Calculated properties

Compound & Case & Theory & Remark & Result \\
\hline
lone rhodium adatom at an A step on Rh(111) whose edge has antimony in every second site & - & RPBE & the same calculation in r2SCAN+rVV10 missed its lab check on barriers; the adatom is metastable, as it's lower once it enters or rearranges the surface; the added element's arrangement is assumed & upper-terrace diffusion barrier (hopping) 0.138 eV; Ed for hopping along the lower side of the step edge 0.576 eV; hopping barrier for interlayer transport down the step, measured from the upper-edge site 0.761 eV; excess energy of the hop-down transition state over the terrace-hop transition state 0.672 eV; step-descent barrier by exchange, from the upper step edge 0.006 eV; excess energy of the exchange-descent transition state over the terrace-diffusion transition state -0.082 eV \\
Si(111) with a full layer of H, one on each top Si atom & etch step (*Si)3SiH + HCl(g) → (*Si)3SiCl + H2(g) (HCl replacing H), 1.15 nm² surface cell & ωB97M-V//r2SCAN+rVV10 & r2SCAN+rVV10 missed its lab check on barriers & energy barrier from the adsorbed state 1.52 eV; transition-state energy relative to the separated reactants 1.40 eV; Ea,rev (from the adsorbed products) 2.28 eV; effective barrier including desorption, defined as the largest rise from any state to a later state 1.52 eV \\
amorphous InGaZnO4 of low density (5.53 g/cm³) & O atom (bonded to 2 In and 1 Ga; to 2 In, 1 Ga and 1 Zn without the defect; 2.91 Å from the defect) at an O vacancy holding one H (charge -1; as H on metal; the missing O was bonded to 1 Ga and 2 Zn; nearest metals Ga at 1.8 Å, Zn at 2.1 Å, Zn at 2.6 Å, In at 2.9 Å and Ga at 3.1 Å) & HSE06 on r2SCAN geometries & such values missed their lab check; a learned potential made the glass; the structure isn't a minimum in HSE06; it may ionize in a larger cell; metals trap two of the electrons, and in HSE06 such forms are almost never as stable as charge +1; includes a lasting rearrangement of the glass & nuclear quadrupole coupling constant C_Q of ¹⁷O 5.45 MHz \\
SiClF3_ads → SiClF2_ads + F_ads on silicon-terminated TiSi2(111) with the C54 structure & - & harmonic transition-state theory on r2SCAN+rVV10//rev-vdW-DF2 & the same calculation in rev-vdW-DF2 missed its lab check on barriers; DFT didn't follow the whole path & log10 of the forward rate constant in s⁻¹ at 200 °C 2.9; log10 of the forward rate constant in s⁻¹ at 300 °C 4.4; log10 of the forward rate constant in s⁻¹ at 400 °C 5.5; log10 of the reverse reaction rate per site in s⁻¹ at unit coverages and 300 °C 3.8; log10 of the reactive sticking probability at 300 °C -9.1 \\